DFT results

- CaLaSn4 in Cmcm, #63: r2SCAN unscreened Drude plasma frequency ħω_p 3.23 eV, minimum principal-axis bare plasma energy ħω_p,min 2.50 eV, lowest-energy plasmon 12.89 eV, plasmonic quality factor −ε_1/ε_2 at 633 nm 0.28, solar absorptance of an opaque sample 36 %, T_vis of a 10 nm film 20 %
- AsTe3 in Cmmm, #65: r²SCAN+rVV10 unscreened Drude plasma frequency ħω_p 10.15 eV, minimum principal-axis bare plasma energy ħω_p,min 9.62 eV, lowest-energy plasmon 5.67 eV, plasmonic quality factor −ε_1/ε_2 at 633 nm 6.5, solar absorptance of an opaque sample 5 %, T_vis of a 10 nm film 23 %
- NiRh2Zn8 in Immm, #71: r2SCAN optical reflectivity R at 450 nm 47 %, optical reflectivity R at 550 nm 59 %, optical reflectivity R at 633 nm 60 %, optical reflectivity R at 650 nm 60 %
- C14H10N8S2 in P-1, #2: r²SCAN+rVV10 electron density-of-states effective mass 7.2 m_e, N_C (300 K) 4.9e+20 cm⁻³, splitting between the lowest and second-lowest conduction bands 0.12 eV, hole eff. mass 7.0 m_e, hole DOS effective mass 6.1 m_e, effective density of states at the valence band edge at 300 K 3.8e+20 cm⁻³
- ZrTaMn in Imma, #74: r2SCAN formation energy per atom -0.05 eV per atom
- TaNiSe3 in P2_1/m, #11: r²SCAN+rVV10 optical reflectivity R at 450 nm 33 %, optical reflectivity R at 550 nm 37 %, optical reflectivity R at 633 nm 41 %, optical reflectivity R at 650 nm 41 %
- Zr6Co7Al16 in Fm-3m, #225: r2SCAN bulk modulus B 138 GPa
- La6AuSe5 in C2/m, #12: r²SCAN+rVV10 width of the hyperbolic region 0.00 eV, average interband dielectric loss factor ε″ over the 800–2500 nm band 31
- K6PtF12 in R-3, #148: r2SCAN minimum platinum–fluorine bond distance d_min 1.95 Å, distance between nearest fluorine atoms 2.35 Å, minimum potassium–fluorine bond distance d_min 2.57 Å
- Ba2Pd3In4Sn in P-4m2: r2SCAN (ρλ)_max (worst transport axis) 67.9 ×10⁻¹⁶ Ω m²
- Sr2AgAu4Al3 in P-4m2, #115: r2SCAN shear modulus μ 16.8 GPa, elastic modulus (E) 47.0 GPa, Poisson's coefficient ν 0.40, calculated density 8.78 g/cm^3, bulk modulus (K) 77.0 GPa, elastic anisotropy (universal index) 1.0
- Sr4CaRu3O12 in Im-3m, #229: r2SCAN maximum sphere-projected spin moment 1.39 Bohr magnetons
- Zn2CoO4 in P4_122, #91: r²SCAN+U electron density-of-states effective mass 8.9 m_e, N_C (300 K) 6.6e+20 cm⁻³, energy of the next same-spin conduction band above the lowest conduction band 0.00 eV, hole eff. mass 1.9 m_e, hole DOS effective mass 4.6 m_e, effective density of states at the valence band edge at 300 K 2.5e+20 cm⁻³
- BeSeO4·4H2O in Cmce: r²SCAN+rVV10 H 1s orbital occupancy per atom 0.4, band center ε_1s − E_VBM of occupied H states -6.70 eV, Se 4p orbital occupancy per atom 1.4, band center ε_4p − E_VBM of occupied Se states -4.83 eV, O 2p orbital occupancy per atom 5.0, band center ε_2p − E_VBM of occupied O states -2.89 eV
- CaRh6GeAs3 in P-6m2, #187: r2SCAN average interband dielectric loss factor ε″ over the 800–2500 nm band 30
- Y4Au3In in P4/mmm, #123: r2SCAN imaginary part of the interband dielectric function at 0.5 eV 79, imaginary part of the interband dielectric function at 0.75 eV 37, imaginary part of the interband dielectric function at 1 eV 22, imaginary part of the interband dielectric function at 1.25 eV 14, imaginary part of the interband dielectric function at 1.5 eV 12, imaginary part of the interband dielectric function at 2 eV 11
- NiSnSbO6 in C2/c: r²SCAN+U stiffness coefficient c11 278 GPa, stiffness coefficient c12 134 GPa, stiffness coefficient c13 91.6 GPa, stiffness coefficient c22 312 GPa, stiffness coefficient c23 97.2 GPa, stiffness coefficient c33 179 GPa
- KNi2S2 in I4/mmm: r2SCAN optical reflectivity R at 450 nm 45 %, optical reflectivity R at 550 nm 31 %, optical reflectivity R at 633 nm 25 %, optical reflectivity R at 650 nm 25 %
- Mg2NiRh in P4/mmm, #123: r2SCAN (ρλ)_max (worst transport axis) 14.4 ×10⁻¹⁶ Ω m²
- Ba3LaTi2O9 in P-3m1, #164: r2SCAN total magnetic moment per atom 0.07 μ_B/atom
- Rb2CoBr2F2 in C2/m, #12: HSE06 size of the largest magnetic moment inside any cobalt atomic sphere 2.53 Bohr magnetons
- Mg2AgIn in Pmm2, #25: r2SCAN Ag 4d orbital occupancy per atom 9.9, occupied Ag 4d band center relative to the Fermi level -5.25 eV, In 5s orbital occupancy per atom 1.5, occupied In 5s band center relative to the Fermi level -5.81 eV, In 5p orbital occupancy per atom 3.2, occupied In 5p band center relative to the Fermi level -3.02 eV
- Sc2O2IBr in C2/m, #12: r²SCAN+rVV10 Br 4p orbital occupancy per atom 5.4, band center ε_4p − E_VBM of occupied Br states -2.12 eV
- LiFeV(PO4)2(OH)2 in P1, #1: r²SCAN+U E_hull 14 meV atom⁻¹, calculated density 3.19 g/cm^3